Relaxed structures from a DFT study of Ca on Ga's site next to Cd on Ga's site in GaN (P63mc)

They can include metastable forms and reference structures, such as a clean host or a free molecule. Learned potentials proposed many of the starting structures, and made any amorphous part.

A periodic cell (CaCdGa148N150, charge +1, net moment 1 μB), relaxed in HSE06:
300
Lattice="15.9242 0 0 -7.9621 13.7908 0 0 0 15.534" pbc="T T T"
Ga 6.405 1.846 0.012
Ga 9.529 1.85 0.008
Ga 12.616 1.881 0.031
Ga 1.592 4.644 0.002
Ga 4.786 4.609 0.006
Ga 7.963 4.604 0
Ga -3.194 7.369 0.006
Ga 3.193 7.368 0.005
Ga 6.374 7.352 0.003
Ga 9.552 7.352 0
Ga -4.76 10.078 0.012
Ga -1.586 10.11 0.001
Ga 1.591 10.11 -0.001
Ga 4.767 10.084 0.007
Ga 7.965 10.09 0.008
Ga 6.335 12.754 0.042
Ga -3.163 12.862 0.011
Ga 0.003 12.867 0.001
Ga 3.166 12.861 0.003
Ga 3.312 1.865 0.061
Ga -6.311 12.752 0.066
N 11.148 4.598 1.948
N 0.002 7.356 1.948
N 3.207 1.846 1.991
N 6.379 1.84 1.959
N 9.556 1.841 1.954
N 12.738 1.84 1.958
N -1.592 4.601 1.953
N 1.596 4.6 1.957
N 4.781 4.6 1.955
N 7.964 4.599 1.951
N -3.187 7.356 1.956
N 3.189 7.358 1.955
N 6.372 7.356 1.952
N 9.554 7.355 1.951
N -4.773 10.106 1.96
N -1.591 10.112 1.952
N 1.595 10.113 1.95
N 4.778 10.112 1.954
N 7.962 10.111 1.955
N -6.363 12.848 1.993
N -3.182 12.871 1.96
N 0.003 12.872 1.952
N 3.186 12.871 1.951
N 6.37 12.864 1.966
N 0.005 1.827 2.095
Ga 1.597 0.919 2.623
Ga 4.795 0.915 2.613
Ga 7.967 0.917 2.595
Ga 11.142 0.916 2.599
Ga 14.338 0.922 2.63
Ga 0.003 3.671 2.606
Ga 3.185 3.691 2.606
Ga 6.373 3.681 2.593
Ga 9.556 3.682 2.59
Ga 12.744 3.688 2.594
Ga -1.59 6.438 2.589
Ga 1.593 6.438 2.589
Ga 4.779 6.439 2.592
Ga 7.963 6.436 2.59
Ga 11.147 6.437 2.589
Ga -3.178 9.19 2.595
Ga 0.002 9.192 2.587
Ga 3.182 9.192 2.593
Ga 6.369 9.19 2.593
Ga 9.557 9.189 2.594
Ga -4.761 11.939 2.615
Ga -1.585 11.948 2.591
Ga 1.591 11.948 2.59
Ga 4.768 11.945 2.602
Ga 7.963 11.941 2.618
N 7.964 0.918 4.543
N 11.143 0.918 4.544
N 6.371 3.679 4.542
N 9.553 3.679 4.539
N 12.738 3.678 4.543
N -1.593 6.439 4.54
N 1.594 6.44 4.541
N 4.778 6.437 4.541
N 7.962 6.436 4.541
N 11.145 6.436 4.539
N -3.182 9.193 4.543
N 0.001 9.194 4.538
N 3.185 9.194 4.542
N 6.369 9.193 4.542
N 9.554 9.192 4.543
N -1.588 11.95 4.54
N 4.774 11.948 4.546
N 1.593 11.95 4.539
N 1.608 0.91 4.576
N 4.785 0.917 4.557
N 14.316 0.91 4.574
N 0 3.69 4.565
N 3.186 3.679 4.555
N -4.772 11.946 4.559
N 7.961 11.95 4.561
Ga 0.002 1.84 5.168
Ga 3.191 1.839 5.192
Ga 6.377 1.842 5.179
Ga 9.552 1.842 5.176
Ga 12.731 1.842 5.186
Ga -1.594 4.603 5.179
Ga 1.591 4.604 5.182
Ga 4.781 4.6 5.177
Ga 7.963 4.599 5.177
Ga 11.145 4.599 5.174
Ga -3.185 7.354 5.174
Ga 0 7.356 5.173
Ga 3.185 7.355 5.176
Ga 6.37 7.353 5.177
Ga 9.554 7.353 5.177
Ga -4.775 10.105 5.181
Ga -1.589 10.111 5.177
Ga 1.592 10.112 5.176
Ga 4.776 10.108 5.179
Ga 7.962 10.106 5.181
Ga -6.364 12.868 5.194
Ga -3.176 12.867 5.181
Ga 0.002 12.87 5.177
Ga 3.181 12.869 5.178
Ga 6.363 12.866 5.191
N -0.003 1.839 7.135
N 3.185 1.838 7.148
N 6.373 1.842 7.128
N 9.55 1.842 7.125
N 12.729 1.842 7.134
N -1.599 4.602 7.129
N 1.592 4.602 7.132
N 4.781 4.6 7.128
N 7.96 4.599 7.128
N 11.14 4.601 7.124
N -3.189 7.356 7.125
N -0.001 7.357 7.124
N 3.185 7.355 7.128
N 6.369 7.355 7.129
N 9.552 7.355 7.129
N -4.778 10.108 7.13
N -1.591 10.112 7.128
N 1.592 10.112 7.128
N 4.776 10.11 7.129
N 7.961 10.106 7.13
N -6.369 12.871 7.149
N -3.178 12.867 7.128
N 0 12.87 7.128
N 3.181 12.869 7.127
N 6.364 12.867 7.138
Ga 1.585 0.924 7.771
Ga 4.787 0.914 7.753
Ga 7.962 0.918 7.76
Ga 11.136 0.917 7.755
Ga 14.323 0.921 7.754
Ga -0.005 3.684 7.753
Ga 3.186 3.687 7.751
Ga 6.37 3.679 7.763
Ga 9.551 3.68 7.761
Ga 12.731 3.685 7.755
Ga -1.594 6.442 7.757
Ga 1.59 6.441 7.761
Ga 4.776 6.437 7.762
Ga 7.961 6.436 7.763
Ga 11.145 6.437 7.761
Ga -3.182 9.192 7.76
Ga 0 9.193 7.762
Ga 3.182 9.192 7.761
Ga 6.367 9.191 7.762
Ga 9.555 9.191 7.764
Ga -4.767 11.945 7.754
Ga -1.588 11.948 7.764
Ga 1.59 11.949 7.762
Ga 4.768 11.946 7.76
Ga 7.957 11.943 7.751
N 4.793 0.909 9.702
N 7.96 0.915 9.712
N 11.127 0.913 9.705
N 14.308 0.915 9.712
N -0.009 3.696 9.708
N 3.187 3.69 9.702
N 6.368 3.678 9.717
N 9.549 3.679 9.714
N 12.726 3.687 9.704
N -1.596 6.45 9.706
N 1.591 6.442 9.712
N 4.776 6.437 9.716
N 7.96 6.437 9.717
N 11.142 6.44 9.714
N -3.182 9.195 9.712
N 0 9.194 9.715
N 3.182 9.192 9.714
N 6.367 9.192 9.717
N 9.553 9.195 9.718
N -4.761 11.943 9.703
N -1.588 11.948 9.718
N 1.589 11.948 9.715
N 4.765 11.944 9.712
N 7.954 11.94 9.702
N 1.579 0.926 9.758
Ga 6.377 1.839 10.345
Ga 9.544 1.842 10.343
Ga -0.049 1.87 10.344
Ga 3.216 1.851 10.298
Ga 12.704 1.851 10.315
Ga -1.611 4.616 10.333
Ga 1.593 4.605 10.335
Ga 4.78 4.601 10.347
Ga 11.137 4.604 10.348
Ga -3.189 7.359 10.346
Ga -0.003 7.357 10.349
Ga 3.182 7.355 10.348
Ga 6.368 7.353 10.348
Ga 9.552 7.355 10.35
Ga -4.772 10.105 10.345
Ga -1.59 10.11 10.35
Ga 1.59 10.111 10.349
Ga 4.772 10.106 10.346
Ga 7.96 10.105 10.347
Ga -6.364 12.839 10.3
Ga -3.177 12.866 10.346
Ga 0.001 12.869 10.349
Ga 3.176 12.87 10.344
Ga 6.361 12.857 10.317
Ga 7.959 4.599 10.35
N 3.391 1.933 12.234
N -6.348 12.654 12.236
N 6.405 1.845 12.299
N 9.536 1.847 12.297
N 12.649 1.861 12.266
N -0.212 1.956 12.296
N 1.601 4.606 12.283
N 4.79 4.61 12.304
N 7.958 4.603 12.305
N 11.128 4.608 12.303
N -1.648 4.652 12.275
N -3.199 7.364 12.297
N -0.003 7.357 12.304
N 3.186 7.357 12.302
N 6.37 7.354 12.303
N 9.547 7.356 12.304
N -4.765 10.081 12.299
N -1.589 10.11 12.304
N 1.593 10.111 12.303
N 4.773 10.105 12.301
N 7.955 10.095 12.306
N 6.36 12.847 12.276
N -3.175 12.867 12.307
N 0.004 12.869 12.304
N 3.178 12.87 12.302
Ga 14.208 0.905 12.808
Cd 1.564 0.945 12.857
Ga 7.973 0.913 12.941
Ga 11.103 0.917 12.928
Ga 6.377 3.679 12.944
Ga 9.546 3.683 12.939
Ga 12.721 3.695 12.925
Ga -0.048 3.791 12.922
Ga 1.591 6.447 12.943
Ga 4.775 6.45 12.946
Ga 7.961 6.436 12.942
Ga 11.142 6.443 12.938
Ga -1.61 6.465 12.943
Ga -3.172 9.184 12.943
Ga 0.003 9.193 12.941
Ga 3.179 9.191 12.939
Ga 6.356 9.185 12.944
Ga 9.559 9.187 12.942
Ga -1.578 11.942 12.943
Ga 1.589 11.944 12.94
Ga 4.758 11.937 12.926
Ga 7.93 11.924 12.949
Ga 4.848 0.906 12.953
Ga 3.187 3.725 12.96
Ga -4.73 11.901 12.951
N 13.974 0.718 14.765
N -0.004 3.909 14.822
N 4.84 0.91 14.899
N 7.97 0.912 14.893
N 11.1 0.906 14.886
N 3.187 3.68 14.906
N 6.373 3.68 14.898
N 9.553 3.681 14.895
N 12.741 3.683 14.889
N 4.782 6.442 14.896
N 7.962 6.438 14.894
N 11.143 6.443 14.893
N -1.615 6.486 14.892
N 1.615 6.478 14.892
N -3.176 9.194 14.894
N 0.003 9.2 14.893
N 3.184 9.198 14.891
N 6.369 9.193 14.896
N 9.557 9.193 14.896
N -4.735 11.904 14.897
N -1.582 11.947 14.896
N 1.589 11.946 14.893
N 4.747 11.921 14.885
N 7.967 11.957 14.904
N 1.877 0.757 14.985
Ca -0.071 1.797 15.395
Ga 11.141 4.612 15.531
Ga -1.596 4.658 15.532
Ga 0.001 7.363 15.528

A periodic cell (CaCdGa148N150), relaxed in HSE06:
300
Lattice="15.9242 0 0 -7.9621 13.7908 0 0 0 15.534" pbc="T T T"
Ga 6.402 1.846 0.005
Ga 9.529 1.848 0.007
Ga 12.619 1.876 0.029
Ga 4.786 4.61 0.001
Ga -3.193 7.368 0.005
Ga 3.195 7.368 0.003
Ga 6.374 7.351 0.002
Ga -4.761 10.081 0.006
Ga 1.589 10.11 -0.001
Ga 4.767 10.083 0.006
Ga 7.964 10.089 0.003
Ga 6.339 12.749 0.035
Ga -3.171 12.866 0
Ga -0.001 12.867 -0.001
Ga 3.166 12.86 0.002
Ga 3.314 1.87 0.054
Ga -6.315 12.747 0.061
N 11.15 4.596 1.949
N 0.002 7.356 1.948
N 3.208 1.848 1.991
N 6.38 1.84 1.957
N 9.557 1.84 1.955
N 12.738 1.838 1.958
N -1.591 4.6 1.952
N 1.598 4.601 1.954
N 4.783 4.601 1.955
N 7.966 4.598 1.951
N -3.186 7.354 1.957
N 3.189 7.358 1.955
N 6.373 7.354 1.954
N 9.555 7.352 1.951
N -4.773 10.104 1.959
N -1.591 10.112 1.952
N 1.594 10.113 1.951
N 4.777 10.11 1.955
N 7.962 10.108 1.956
N -6.365 12.844 1.995
N -3.183 12.871 1.957
N 0.002 12.871 1.952
N 3.185 12.87 1.952
N 6.369 12.861 1.964
N 0.004 1.825 2.074
Ga 1.597 0.918 2.611
Ga 4.793 0.915 2.609
Ga 7.966 0.917 2.594
Ga 11.143 0.915 2.599
Ga 14.343 0.92 2.622
Ga 0.006 3.666 2.597
Ga 3.187 3.69 2.603
Ga 6.373 3.68 2.59
Ga 9.557 3.68 2.589
Ga 12.746 3.686 2.593
Ga -1.589 6.436 2.589
Ga 1.593 6.436 2.588
Ga 4.78 6.437 2.59
Ga 7.964 6.434 2.59
Ga 11.148 6.435 2.589
Ga -3.179 9.189 2.594
Ga 0.001 9.192 2.586
Ga 3.182 9.192 2.593
Ga 6.37 9.189 2.592
Ga 9.558 9.188 2.592
Ga -4.762 11.938 2.612
Ga -1.589 11.949 2.589
Ga 1.59 11.948 2.59
Ga 4.769 11.945 2.601
Ga 7.963 11.939 2.616
N 7.964 0.917 4.542
N 11.144 0.917 4.544
N 6.372 3.678 4.541
N 9.554 3.678 4.539
N 12.739 3.677 4.543
N -1.593 6.438 4.54
N 1.594 6.439 4.54
N 4.779 6.437 4.541
N 7.963 6.435 4.541
N 11.146 6.435 4.54
N -3.183 9.192 4.543
N 0.001 9.194 4.538
N 3.184 9.194 4.542
N 6.369 9.192 4.542
N 9.555 9.191 4.542
N -1.589 11.95 4.54
N 4.774 11.947 4.546
N 1.592 11.95 4.54
N 1.607 0.909 4.567
N 4.785 0.917 4.555
N 14.319 0.91 4.569
N 0.001 3.687 4.558
N 3.186 3.679 4.553
N -4.772 11.946 4.557
N 7.96 11.949 4.56
Ga 0.005 1.838 5.169
Ga 3.189 1.838 5.191
Ga 6.374 1.841 5.18
Ga 9.552 1.841 5.177
Ga 12.735 1.839 5.185
Ga -1.591 4.6 5.179
Ga 1.591 4.602 5.181
Ga 4.78 4.599 5.178
Ga 7.962 4.597 5.178
Ga 11.146 4.598 5.175
Ga -3.185 7.354 5.175
Ga 0.001 7.356 5.174
Ga 3.185 7.354 5.176
Ga 6.37 7.353 5.178
Ga 9.554 7.353 5.179
Ga -4.776 10.106 5.182
Ga -1.591 10.112 5.177
Ga 1.591 10.112 5.177
Ga 4.776 10.108 5.179
Ga 7.962 10.106 5.181
Ga -6.364 12.869 5.194
Ga -3.178 12.868 5.183
Ga 0 12.87 5.178
Ga 3.181 12.868 5.179
Ga 6.364 12.866 5.191
N -0.001 1.837 7.134
N 3.184 1.838 7.143
N 6.372 1.842 7.128
N 9.55 1.841 7.126
N 12.732 1.84 7.134
N -1.597 4.6 7.129
N 1.591 4.602 7.13
N 4.782 4.6 7.125
N 7.961 4.598 7.129
N 11.141 4.599 7.125
N -3.188 7.355 7.125
N -0.001 7.358 7.124
N 3.185 7.355 7.127
N 6.37 7.354 7.128
N 9.553 7.354 7.129
N -4.779 10.108 7.13
N -1.592 10.113 7.128
N 1.591 10.112 7.128
N 4.775 10.109 7.128
N 7.961 10.105 7.128
N -6.37 12.871 7.145
N -3.181 12.868 7.128
N -0.001 12.87 7.128
N 3.18 12.868 7.127
N 6.363 12.866 7.137
Ga 1.588 0.922 7.788
Ga 4.782 0.916 7.761
Ga 7.96 0.918 7.763
Ga 11.138 0.917 7.757
Ga 14.329 0.92 7.76
Ga -0.002 3.68 7.759
Ga 3.187 3.685 7.757
Ga 6.369 3.679 7.767
Ga 9.552 3.679 7.763
Ga 12.734 3.683 7.757
Ga -1.594 6.44 7.759
Ga 1.591 6.439 7.762
Ga 4.777 6.436 7.764
Ga 7.961 6.435 7.766
Ga 11.145 6.437 7.763
Ga -3.184 9.193 7.763
Ga -0.002 9.193 7.765
Ga 3.182 9.191 7.763
Ga 6.368 9.19 7.765
Ga 9.554 9.191 7.768
Ga -4.772 11.947 7.762
Ga -1.592 11.95 7.768
Ga 1.588 11.95 7.765
Ga 4.77 11.947 7.762
Ga 7.959 11.943 7.757
N 4.791 0.912 9.703
N 7.96 0.916 9.712
N 11.128 0.913 9.705
N 14.312 0.914 9.715
N -0.007 3.692 9.711
N 3.189 3.695 9.697
N 6.368 3.679 9.718
N 9.55 3.679 9.715
N 12.729 3.685 9.705
N -1.596 6.448 9.706
N 1.59 6.444 9.711
N 4.776 6.44 9.714
N 7.96 6.436 9.717
N 11.144 6.438 9.715
N -3.183 9.193 9.712
N -0.002 9.195 9.716
N 3.18 9.193 9.714
N 6.365 9.19 9.715
N 9.552 9.193 9.719
N -4.765 11.943 9.705
N -1.592 11.95 9.719
N 1.587 11.949 9.716
N 4.763 11.944 9.712
N 7.95 11.936 9.698
N 1.582 0.924 9.759
Ga 9.544 1.84 10.346
Ga 12.71 1.848 10.319
Ga 3.215 1.86 10.337
Ga -1.606 4.613 10.337
Ga 1.598 4.603 10.338
Ga -3.188 7.358 10.349
Ga 4.772 10.105 10.348
Ga -6.371 12.836 10.337
Ga 3.176 12.869 10.347
Ga 6.365 12.853 10.321
Ga 6.372 1.839 10.353
Ga -0.036 1.863 10.362
Ga 4.777 4.603 10.357
Ga 7.958 4.598 10.354
Ga 11.139 4.602 10.351
Ga -0.002 7.357 10.352
Ga 3.183 7.355 10.35
Ga 6.367 7.354 10.353
Ga 9.552 7.355 10.353
Ga -4.775 10.108 10.353
Ga -1.594 10.112 10.353
Ga 1.589 10.111 10.35
Ga 7.957 10.105 10.356
Ga -3.186 12.871 10.353
Ga -0.003 12.871 10.352
N 3.381 1.954 12.246
N -6.371 12.648 12.248
N 6.412 1.845 12.302
N 9.541 1.845 12.299
N 12.653 1.856 12.269
N -0.211 1.956 12.312
N 1.608 4.612 12.283
N 4.802 4.635 12.307
N 7.964 4.602 12.306
N 11.134 4.604 12.305
N -1.643 4.652 12.277
N -3.194 7.361 12.299
N -0.001 7.359 12.305
N 3.187 7.361 12.302
N 6.371 7.354 12.305
N 9.551 7.351 12.306
N -4.761 10.073 12.302
N -1.59 10.112 12.306
N 1.59 10.112 12.304
N 4.77 10.102 12.302
N 7.941 10.073 12.309
N 6.357 12.838 12.277
N -3.183 12.87 12.31
N 0.001 12.869 12.306
N 3.176 12.868 12.304
Cd 1.604 0.919 12.843
Ga 14.221 0.897 12.805
Ga 4.822 0.929 12.936
Ga 7.969 0.917 12.94
Ga 11.106 0.916 12.928
Ga 3.211 3.711 12.939
Ga 6.372 3.682 12.938
Ga 9.549 3.681 12.938
Ga 12.729 3.69 12.924
Ga -0.035 3.784 12.916
Ga 1.596 6.444 12.941
Ga 7.961 6.436 12.939
Ga 11.144 6.441 12.938
Ga -1.607 6.462 12.942
Ga 4.782 6.451 12.943
Ga -3.177 9.184 12.942
Ga 0 9.194 12.941
Ga 3.178 9.191 12.939
Ga 6.359 9.178 12.942
Ga 9.555 9.188 12.936
Ga -4.762 11.907 12.935
Ga -1.592 11.95 12.941
Ga 1.585 11.945 12.94
Ga 4.762 11.934 12.925
Ga 7.952 11.91 12.932
N 13.971 0.711 14.765
N 0 3.919 14.819
N 4.84 0.912 14.896
N 7.972 0.912 14.895
N 11.1 0.905 14.888
N 3.193 3.686 14.904
N 6.376 3.681 14.897
N 9.556 3.679 14.896
N 12.745 3.68 14.89
N 4.783 6.446 14.899
N 7.963 6.437 14.895
N 11.146 6.44 14.894
N -1.614 6.487 14.894
N 1.616 6.481 14.893
N -3.176 9.192 14.896
N 0.002 9.201 14.894
N 3.182 9.199 14.893
N 6.367 9.19 14.9
N 9.557 9.189 14.896
N -4.737 11.901 14.895
N -1.585 11.948 14.896
N 1.587 11.947 14.894
N 4.745 11.918 14.886
N 7.965 11.948 14.904
N 1.876 0.756 15.022
Ca -0.07 1.799 15.355
Ga 1.601 4.643 15.528
Ga 7.963 4.603 15.531
Ga 11.144 4.609 15.53
Ga -1.591 4.658 15.529
Ga 0.003 7.362 15.526
Ga 9.553 7.351 15.532
Ga -1.589 10.112 15.532

A periodic cell (CaCdGa148N150, charge -1, net moment 1 μB), relaxed in HSE06:
300
Lattice="15.9242 0 0 -7.9621 13.7908 0 0 0 15.534" pbc="T T T"
Ga 6.382 1.84 -0.001
Ga 9.529 1.837 0.001
Ga 4.778 4.598 -0.001
Ga 7.961 4.599 -0.001
Ga -3.197 7.366 0
Ga 3.192 7.366 -0.001
Ga 6.371 7.354 -0.001
Ga 9.551 7.353 -0.002
Ga -4.774 10.097 0
Ga 4.763 10.093 0.001
N 12.513 1.968 1.864
N 11.114 4.645 1.949
N 7.987 10.061 1.949
N 6.368 12.611 1.864
N 3.183 12.871 1.946
N 3.251 1.847 1.951
N 6.375 1.844 1.953
N 9.497 1.843 1.952
N 0.348 2.04 2.048
N -1.597 4.604 1.961
N 1.632 4.65 1.951
N 4.784 4.601 1.954
N 7.956 4.602 1.952
N 6.371 7.348 1.952
N -3.191 7.363 1.956
N -0.003 7.36 1.954
N 3.192 7.357 1.953
N 9.55 7.353 1.951
N -4.774 10.104 1.956
N -1.594 10.112 1.952
N 1.587 10.111 1.953
N 4.752 10.062 1.952
N -6.366 12.865 1.961
N -3.182 12.867 1.954
N -0.005 12.868 1.953
Ca 14.371 0.942 2.46
Ga 4.813 0.913 2.594
Ga 7.948 0.915 2.594
Ga 11.103 0.938 2.575
Ga 3.196 3.684 2.59
Ga 6.372 3.68 2.588
Ga 9.549 3.68 2.58
Ga 12.692 3.706 2.579
Ga -1.602 6.447 2.59
Ga 4.78 6.437 2.588
Ga 7.962 6.436 2.587
Ga 1.604 6.47 2.594
Ga 11.136 6.453 2.593
Ga -3.182 9.196 2.592
Ga -0.003 9.198 2.587
Ga 3.174 9.184 2.594
Ga 6.369 9.189 2.58
Ga 9.564 9.177 2.593
Ga -4.772 11.938 2.59
Ga -1.591 11.947 2.587
Ga 4.771 11.906 2.575
Ga 7.962 11.897 2.579
Ga 1.595 11.954 2.582
Ga 1.733 0.885 2.651
Ga 0.04 3.817 2.651
N 4.787 0.918 4.549
N 7.961 0.917 4.547
N 11.145 0.922 4.54
N 3.186 3.678 4.548
N 6.37 3.677 4.543
N 9.553 3.679 4.539
N 12.736 3.686 4.544
N -1.594 6.442 4.546
N 1.595 6.445 4.549
N 4.777 6.437 4.543
N 7.962 6.436 4.542
N 11.145 6.441 4.547
N -3.182 9.196 4.545
N -0.001 9.196 4.542
N 3.182 9.194 4.547
N 6.37 9.192 4.539
N 9.558 9.19 4.547
N -4.773 11.948 4.546
N 4.778 11.949 4.54
N 7.967 11.945 4.544
N -1.591 11.951 4.542
N 1.593 11.952 4.539
N 1.619 0.908 4.587
N 0.003 3.707 4.587
N 14.347 0.928 4.713
Ga 0.009 1.844 5.214
Ga 3.202 1.842 5.2
Ga 6.376 1.84 5.182
Ga 9.558 1.839 5.174
Ga 12.747 1.839 5.195
Ga -1.605 4.604 5.194
Ga 1.604 4.611 5.2
Ga 4.781 4.599 5.177
Ga 7.964 4.597 5.175
Ga 11.145 4.598 5.176
Ga -3.187 7.358 5.18
Ga -0.001 7.359 5.18
Ga 3.189 7.36 5.182
Ga 6.37 7.357 5.175
Ga 9.553 7.355 5.182
Ga -4.776 10.11 5.18
Ga -1.591 10.114 5.179
Ga 1.592 10.117 5.176
Ga 4.779 10.117 5.174
Ga 7.962 10.111 5.176
Ga -6.37 12.857 5.194
Ga -3.182 12.869 5.18
Ga 0.003 12.87 5.176
Ga 3.191 12.875 5.168
Ga 6.373 12.878 5.195
N 3.195 1.841 7.147
N 6.371 1.841 7.133
N 9.55 1.84 7.129
N -1.595 4.601 7.145
N 1.599 4.605 7.147
N 4.781 4.599 7.13
N 7.961 4.598 7.128
N 11.142 4.602 7.13
N -3.186 7.357 7.132
N 0 7.358 7.131
N 3.187 7.356 7.133
N 6.37 7.354 7.128
N 9.553 7.354 7.133
N -4.776 10.111 7.132
N -1.592 10.114 7.132
N 1.591 10.113 7.129
N 4.776 10.109 7.129
N 7.964 10.107 7.13
N -6.368 12.868 7.145
N -3.183 12.87 7.131
N -0.001 12.87 7.129
N 3.184 12.871 7.127
N 12.725 1.849 7.156
N 0.022 1.852 7.167
N 6.371 12.854 7.156
Ga 14.334 0.921 7.748
Ga 1.599 0.92 7.783
Ga 4.784 0.917 7.771
Ga 7.963 0.919 7.764
Ga 11.143 0.919 7.768
Ga 0.003 3.683 7.783
Ga 3.191 3.681 7.773
Ga 6.371 3.679 7.767
Ga 9.553 3.678 7.763
Ga 12.732 3.681 7.773
Ga -1.593 6.44 7.768
Ga 1.593 6.443 7.771
Ga 4.779 6.437 7.767
Ga 7.961 6.435 7.766
Ga 11.146 6.437 7.766
Ga -3.185 9.194 7.768
Ga 0 9.196 7.768
Ga 3.185 9.195 7.764
Ga 6.369 9.193 7.763
Ga 9.554 9.193 7.766
Ga -4.774 11.949 7.768
Ga 4.775 11.949 7.768
Ga 7.961 11.945 7.773
Ga -1.591 11.952 7.768
Ga 1.594 11.953 7.762
N 1.595 0.919 9.733
N 4.782 0.916 9.719
N 7.959 0.917 9.715
N 11.139 0.917 9.717
N 14.332 0.92 9.715
N 0 3.68 9.733
N 3.19 3.681 9.718
N 6.369 3.678 9.718
N 9.551 3.679 9.714
N 12.733 3.683 9.72
N -1.593 6.444 9.716
N 1.591 6.442 9.719
N 4.777 6.435 9.718
N 7.961 6.435 9.718
N 11.145 6.438 9.717
N -3.185 9.194 9.719
N -0.002 9.194 9.719
N 3.181 9.193 9.715
N 6.369 9.19 9.714
N 9.555 9.192 9.717
N -4.771 11.948 9.716
N 1.587 11.949 9.713
N 4.77 11.947 9.717
N 7.963 11.944 9.72
N -1.593 11.951 9.719
Ga 9.55 1.84 10.349
Ga 12.736 1.838 10.345
Ga -1.598 4.603 10.348
Ga 4.776 10.109 10.349
Ga -6.367 12.863 10.348
Ga 3.18 12.869 10.348
Ga 6.367 12.87 10.345
Ga -0.006 1.836 10.373
Ga 3.191 1.841 10.352
Ga 6.371 1.839 10.355
Ga 1.598 4.601 10.352
Ga 4.779 4.598 10.359
Ga 7.961 4.597 10.356
Ga 11.142 4.598 10.354
Ga -3.187 7.356 10.356
Ga -0.002 7.356 10.359
Ga 3.185 7.356 10.355
Ga 6.369 7.355 10.356
Ga 9.553 7.355 10.354
Ga -4.778 10.112 10.356
Ga -1.593 10.113 10.357
Ga 1.591 10.113 10.354
Ga 7.961 10.109 10.354
Ga -3.185 12.87 10.359
Ga -0.001 12.871 10.354
N -0.008 1.834 12.337
N 3.201 1.847 12.292
N 6.371 1.841 12.303
N 9.541 1.844 12.295
N 12.72 1.843 12.291
N -1.607 4.611 12.285
N 1.607 4.607 12.292
N 4.78 4.599 12.31
N 7.959 4.598 12.307
N 11.136 4.602 12.301
N -3.19 7.358 12.305
N -0.002 7.355 12.309
N 3.187 7.355 12.303
N 6.369 7.353 12.307
N 9.551 7.354 12.304
N -4.778 10.108 12.305
N -1.594 10.112 12.308
N 1.589 10.111 12.305
N 4.774 10.099 12.295
N 7.96 10.102 12.301
N -6.365 12.852 12.285
N -3.186 12.87 12.309
N -0.004 12.87 12.305
N 3.175 12.866 12.293
N 6.364 12.853 12.291
Ga 1.62 0.9 12.925
Ga 4.781 0.92 12.945
Ga 7.959 0.919 12.941
Ga 11.129 0.916 12.927
Ga -0.003 3.711 12.925
Ga 3.184 3.677 12.944
Ga 6.369 3.677 12.945
Ga 9.551 3.677 12.944
Ga 12.736 3.684 12.928
Ga -1.598 6.438 12.949
Ga 1.594 6.439 12.945
Ga 4.776 6.436 12.945
Ga 7.961 6.435 12.943
Ga 11.144 6.437 12.943
Ga -3.187 9.193 12.945
Ga -0.002 9.193 12.946
Ga 3.182 9.192 12.941
Ga 6.367 9.192 12.944
Ga 9.553 9.191 12.943
Ga -4.778 11.946 12.949
Ga 4.765 11.939 12.927
Ga 7.965 11.946 12.928
Ga -1.594 11.951 12.946
Ga 1.589 11.95 12.944
Ga 14.292 0.897 12.953
N 1.789 0.806 14.826
N 0 3.905 14.826
N 14.121 0.798 14.874
N 4.821 0.914 14.893
N 7.952 0.914 14.89
N 11.072 0.903 14.863
N 3.187 3.679 14.9
N 6.371 3.679 14.898
N 9.549 3.679 14.896
N 12.732 3.702 14.87
N 4.779 6.437 14.898
N 7.961 6.435 14.895
N 11.14 6.443 14.893
N -1.613 6.476 14.899
N 1.609 6.477 14.893
N -3.184 9.194 14.895
N -0.004 9.198 14.897
N 3.175 9.188 14.89
N 6.368 9.188 14.896
N 9.557 9.185 14.893
N -4.753 11.914 14.899
N -1.591 11.947 14.897
N 1.579 11.944 14.894
N 4.725 11.896 14.863
N 7.979 11.934 14.87
Cd -0.006 1.835 15.435
Ga 3.225 1.827 15.522
Ga 12.641 1.853 15.501
Ga -1.605 4.63 15.525
Ga 1.602 4.638 15.522
Ga 11.142 4.603 15.531
Ga -0.002 7.359 15.528
Ga -1.594 10.112 15.53
Ga 1.59 10.111 15.531
Ga 7.965 10.107 15.531
Ga -6.348 12.844 15.525
Ga 6.332 12.779 15.501
Ga -3.183 12.868 15.528
Ga -0.003 12.87 15.531
Ga 3.178 12.867 15.52
